Simulation summary

Task: estimate the r2SCAN result for interstitial Cu in diamond cubic Si in Fd-3m (charge +1) (remark: such values missed their lab check; one k-point can split like atoms by about 0.3 eV; the frozen core may make Si's shifts 10 to 20% too large).
Answer: Si 2p core-electron binding energy shift ΔCEBE referenced to defect-free bulk (initial-state model, mean of 4 atoms at a distance of 2.4 Å from the defect centre) 0.55 eV, Si 2p core-electron binding energy shift ΔCEBE referenced to defect-free bulk (initial-state model, mean of 3 atoms at a distance of 2.7 Å from the defect centre) 0.49 eV, Si 2p core-electron binding energy shift ΔCEBE referenced to defect-free bulk (initial-state model, mean of 3 atoms at a distance of 2.8 Å from the defect centre) 0.48 eV and Si 2p core-electron binding energy shift ΔCEBE referenced to defect-free bulk (initial-state model, mean of 5 atoms at a distance of 4.5 Å from the defect centre) 0.27 eV